First-principles data

bare RuAl(110), surface Al atom (bonded to 6 Ru and 3 Al, and to 2 O and Ru of the adsorbate; 0.1 Å below the adsorbate-free surface's top heavy atom; one of 2 alike) beside intact adsorbed RuO4, coverage 1.00 per nm² by PBEsol ΔSCF on r2SCAN+rVV10 geometries (remark: its lab check passed, but had no case like this; partly dissociated, with a bond stretched by over 18%; its calibration, in a metal, may not carry over; at best metastable, as a reacted form is lower) -> Al 2p3/2 core-level binding energy relative to EF (calibrated against one experimental peak) 72.60 eV
vacuum-separated Hf0.5Zr0.5O2 (100) slab containing 6 cation layers and constructed from the monoclinic structure (space group P21/c), Hf and Zr in alternate planes, 2×1 cell, bare by one-shot HSE06 on r2SCAN+rVV10 orbitals and geometries (remark: not checked against measurements) -> surface energy per unit area (mean of both faces) 1.72 J/m2, E_rel (reference: bulk monoclinic P21/c) 490.3 meV per cation
SiI2OCH(CH3)2* → SiIOCH(CH3)2* + I* on the Si-terminated C54-TiSi2(111) surface by rev-vdW-DF2 (remark: not checked against measurements) -> ΔE of reaction with adsorbates at infinite separation -0.04 eV
InGaZnO4 (amorphous, quench rate = 270 K/ps), O atom (bonded to 2 In, 1 Ga and 1 Zn; 3.72 Å from the defect) at interstitial H (charge +1; as a hydroxyl; nearest metals Zn at 2.4 Å, Zn at 2.6 Å, In at 2.7 Å, Ga at 3.0 Å and In at 3.0 Å) by r²SCAN (remark: such values missed their lab check; a learned potential made the glass; includes a lasting rearrangement of the glass) -> C_Q(¹⁷O) 1.84 MHz, EFG asymmetry parameter η 0.77
wurtzite ZnO with Be on 4.17% of the cation sites, stress-free, one quasi-random Zn46Be2O48 cell by r2SCAN+rVV10 (remark: this method missed its lab check) -> ε∞,⊥ 4.27, optical dielectric constant along the c-axis 4.35
indium gallium oxide (amorphous, 1 In per 1 Ga), O atom (bonded to 2 In and 1 Ga; 3.71 Å from the defect) at interstitial H (charge -1; as a hydroxyl; nearest metals Ga at 2.4 Å, Ga at 2.5 Å, Ga at 2.5 Å, Ga at 2.8 Å and In at 2.9 Å) by HSE06 on r2SCAN geometries (remark: such values missed their lab check; a learned potential made the glass; it may ionize in a larger cell; metals trap two of the electrons, and in HSE06 such forms are almost never as stable as charge +1; includes a lasting rearrangement of the glass) -> C_Q(¹⁷O) 5.73 MHz
clean NiSi(010) (Pnma setting, b the shortest axis), O atom (in OH; bonded to H, and to Si of the surface; accepting an H bond from O) of reacted H2O2 (split into 2 × OH (on Si)), coverage 0.89 per nm² by RPBE ΔSCF on r2SCAN+rVV10 geometries (remark: its lab check passed, but had no case like this; the thin slab distorts; the surface is metastable, as it has a lower form; other products may be lower) -> O 1s core-level binding energy relative to EF (calibrated against one experimental peak) 531.98 eV
indium zinc oxide (amorphous, 1 In per 2 Zn), O atom (bonded to 2 In and 1 Zn; 3.82 Å from the defect) at interstitial H (charge -1; as H on metal; nearest metals In at 1.9 Å, In at 1.9 Å, In at 3.1 Å, Zn at 3.1 Å and Zn at 3.2 Å) by HSE06 on r2SCAN geometries (remark: such values missed their lab check; a learned potential made the glass; usually not the lowest form at this charge; the sign means little, as η is near 1) -> C_Q(¹⁷O) -5.05 MHz